Simulation summary

With RPBE//r2SCAN+rVV10, we obtain for the reaction O-V(NEtMe)3* → O-V(NEtMe)(NMeCHMe)* + HNEtMe (hydrogen transfer between ligands; following O-H* + V(NEtMe)4 → O-V(NEtMe)3* + HNEtMe; the grafted V is bonded to one O of the surface) on SiO2(101) surface (α-cristobalite) bearing 4.9 OH/nm² as single silanols (cell cross-section 1.63 nm² parallel to the surface) (remark: not checked against measurements) an activation barrier of 1.98 eV, a ΔE‡_rev (adsorbed products) of 0.85 eV and an energetic span δE, max(E_j − E_i) with state j after state i, desorption included of 1.98 eV.